Calculated properties

Q: What does r2SCAN meta-GGA give for fcc Al Σ7 (321)[-111] symmetrical tilt boundary containing Cu (on an Al site at a distance of 0.5 Å from the grain boundary plane, 1 solute atom per 1.19 nm² of boundary) (remark: this method missed its lab check)?
A: The segregation energy from a substitutional site in bulk Al (negative if bound) is -0.45 eV.